Computed values

Task: estimate the DFT-r2SCAN result for Pt on the Ag site (Pt_Ag) in Ca₂Ni₃AgSb₄ in P4̄m2 (1 in every 4 substituted).
Answer: lattice parameter a 4.463 Å, unit-cell parameter c 10.41 Å, mean dopant–neighbour distance over the 4 closest atoms 2.629 Å and per-atom volume change ΔV/V0 -0.644 %

Task: estimate the DFT-r2SCAN result for Cu on the Ru site (Cu_Ru) (site 2 of 3) in La₂Ru₃CoGa₄ in C222 (1 in every 9 substituted).
Answer: lattice parameter a 6.156 Å, cell length b 6.175 Å, unit-cell parameter c 9.693 Å, mean dopant–neighbour distance over the 4 closest atoms 2.465 Å and per-atom volume change ΔV/V0 0.029 %

Task: estimate the DFT-r2SCAN result for vanadium on the Nb site (site 2 of 3) in TaNb₃N₄ in Pmm2 (with 8.33% vanadium).
Answer: lattice parameter a 2.958 Å, cell length b 5.570 Å, unit-cell parameter c 5.117 Å, mean dopant–neighbour distance over the 6 closest atoms 2.180 Å and per-atom volume change ΔV/V0 -1.109 %

Q: What does DFT-PBEsol give for W on the Zr site (W_Zr) in Zr₂Fe₂In in P4/mbm (1 in every 12 substituted)?
A: The lattice parameter a is 7.079 Å, the unit-cell parameter c is 3.338 Å, the mean dopant–neighbour distance over the 6 closest atoms is 2.549 Å and the per-atom volume change ΔV/V0 is -1.490 %.

Task: estimate the DFT-HSE06 result for N on the O site (N_O) (next to 1 Lu and 2 Ta) in LuTaO₄ in C2/m (1 in every 24 substituted).
Answer: lattice parameter a 13.42 Å, cell length b 3.945 Å, unit-cell parameter c 7.036 Å, mean dopant–neighbour distance over the 3 closest atoms 2.163 Å and per-atom volume change ΔV/V0 0.668 %

Q: What does DFT-r2SCAN give for SrAgO2 in P4/mmm?
A: The lattice parameter a is 4.198 Å, the unit-cell parameter c is 3.363 Å, the ρ_calc is 6.373 g cm⁻³, the average nearest-neighbor distance is 2.247 Å and the mean Sr–neighbor distance (8 nearest neighbors) is 2.690 Å.

Q: What does DFT-r2SCAN give for Ca2Ag4Al5 in Fmmm?
A: The lattice parameter a is 5.468 Å, the cell length b is 9.456 Å and the unit-cell parameter c is 17.24 Å.

Task: estimate the DFT-PBEsol result for La6RhSb2 in P31m.
Answer: lattice parameter a 8.624 Å and unit-cell parameter c 4.107 Å

Q: What does DFT-r2SCAN give for Ba₃SSe₂ in P3̄m1?
A: The lattice parameter a is 4.644 Å and the unit-cell parameter c is 11.38 Å.

Task: estimate the DFT-PBEsol result for Ru on the Mn site (Ru_Mn) in L10 PtMn (1 in every 16 substituted) (remark: doubtful: the run may have ended in a false, metastable or unconverged electronic or spin state).
Answer: lattice parameter a 2.730 Å and unit-cell parameter c 3.728 Å

Q: What does DFT-r2SCAN give for GeSi₇C₂ in P1?
A: The lattice parameter a is 3.559 Å, the cell length b is 6.133 Å, the unit-cell parameter c is 8.068 Å, the ρ_calc is 3.028 g cm⁻³, the average nearest-neighbor distance is 2.098 Å and the mean Ge–neighbor distance (4 nearest neighbors) is 2.170 Å.

Task: estimate the DFT-r2SCAN result for TiMo₂Mn in F4̄3m.
Answer: lattice parameter a 6.117 Å

Q: What does DFT-r2SCAN give for Si on the Ti site (Si_Ti) in tausonite (SrTiO₃) (1 in every 8 substituted)?
A: The lattice parameter a is 3.877 Å, the mean dopant–neighbour distance over the 6 closest atoms is 1.842 Å and the per-atom volume change ΔV/V0 is -2.273 %.

Task: estimate the DFT-r2SCAN result for Ag on the Cu site (Ag_Cu) (site 1 of 2) in SrCu₃ in R3̄m (with 16.7% silver).
Answer: lattice parameter a 4.294 Å, unit-cell parameter c 15.66 Å, mean dopant–neighbour distance over the 6 closest atoms 2.516 Å and per-atom volume change ΔV/V0 5.178 %

Q: What does DFT-r2SCAN give for CdZnSeTe in Pm?
A: The lattice parameter a is 7.054 Å, the cell length b is 4.306 Å and the unit-cell parameter c is 7.533 Å.

Q: What does DFT-r2SCAN give for PtPd₂Te₃Se₃ in P3m1?
A: The lattice parameter a is 3.922 Å, the unit-cell parameter c is 15.41 Å, the ρ_calc is 8.314 g cm⁻³, the average nearest-neighbor distance is 2.615 Å and the min. internuclear distance is 2.586 Å.

Task: estimate the DFT-HSE06 result for LaTlSeTe in R3m.
Answer: lattice parameter a 4.534 Å, unit-cell parameter c 23.81 Å, ρ_calc 6.461 g cm⁻³, average nearest-neighbor distance 3.168 Å and min. internuclear distance 3.007 Å

Task: estimate the DFT-PBEsol result for Pd on the Fe site (Pd_Fe) in Heusler Co₂FeSi (1 in every 8 substituted).
Answer: lattice parameter a 5.567 Å, mean dopant–neighbour distance over the 8 closest atoms 2.526 Å and per-atom volume change ΔV/V0 1.050 %

Q: What does DFT-r2SCAN give for Pt substituting for Ru in LaRuSi2 in P21/m (1 in 8)?
A: The lattice parameter a is 4.537 Å, the cell length b is 4.141 Å, the unit-cell parameter c is 8.367 Å, the mean dopant–neighbour distance over the 5 closest atoms is 2.481 Å and the per-atom volume change ΔV/V0 is 0.372 %.

Q: What does DFT-r2SCAN give for CaCuAs in P31m?
A: The lattice parameter a is 6.824 Å and the unit-cell parameter c is 4.195 Å.

Task: estimate the DFT-r2SCAN result for Ta8CuAuAlGa in P422.
Answer: lattice parameter a 6.343 Å, unit-cell parameter c 5.077 Å, ρ_calc 14.67 g cm⁻³, average nearest-neighbor distance 2.617 Å, mean Ga–neighbor distance (10 nearest neighbors) 2.697 Å and mean Al–neighbor distance (10 nearest neighbors) 2.664 Å

Task: estimate the r2SCAN+rVV10 result for Mo on the Sn site (Mo_Sn) in 1T-SnSe₂ in P3̄m1 (1 in every 9 substituted).
Answer: lattice parameter a 3.826 Å, unit-cell parameter c 6.146 Å, mean dopant–neighbour distance over the 6 closest atoms 2.561 Å and per-atom volume change ΔV/V0 -1.586 %

In the lab, Ge (diamond, Fd-3m) shows a density of 5.32 g/cm³ (298 K).
Q: What does DFT-r2SCAN give for Ge in I4/mmm?
A: The lattice parameter a is 6.943 Å, the unit-cell parameter c is 4.011 Å, the ρ_calc is 4.990 g cm⁻³, the average nearest-neighbor distance is 2.446 Å and the mean Ge–neighbor distance (4 nearest neighbors) is 2.464 Å.

Q: What does DFT-r2SCAN give for K2LiAs in Cmcm?
A: The lattice parameter a is 10.06 Å, the cell length b is 8.091 Å and the unit-cell parameter c is 5.966 Å.